Crystal; Symmetry; Functional; Remark; Energy relative to the Pm phase [meV/atom]
wurtzite SiC; -; WC; -; -823.8
AuPt; P-6m2, No. 187; DFT-LDA; doubtful: it includes the strain energy of another functional's geometry; -5.27
AlGaN2; P3m1, No. 156; GGA-PBE; -; 3.49
SiSn; Pm-3m, No. 221; r²SCAN; doubtful: it includes the strain energy of another functional's geometry; 493.1